[HSE06 on r2SCAN geometries] α-cristobalite SiO₂(101) with a single-silanol density of 4.9 nm⁻², plus 0.6 HCl/nm², recoil ejection of SiCl from the surface, T = 0 K, supercell area 1.63 nm², outward normal recoil of the whole SiCl species, with its Si atom 3.51 Å deeper than the topmost atom and 3 Si–O bonds to the surface (remark: not checked against measurements): frozen-geometry removal energy E_rem of neutral SiCl = 15.67 eV
[harmonic transition-state theory on RPBE//rev-vdW-DF2] surface reaction C₆H₆* → CHCHCHCHCHCH* over Rh(100): log10 of the rate constant of the forward reaction in s⁻¹ at 200 °C = -4.1, log10 of the rate constant of the forward reaction in s⁻¹ at 300 °C = -1.1, log10 of the rate constant of the forward reaction in s⁻¹ at 400 °C = 0.9, 300 °C reverse rate constant, log10(k/s⁻¹) = 5.9, base-10 logarithm of the reactive sticking coefficient at 300 °C = -7.5